Simulation summary

| crystal | space group | functional | bulk modulus [GPa] |
|---|---|---|---|
| ordered Sc₀.₇₅Ga₀.₂₅N | Pmmm | PBEsol | 213 |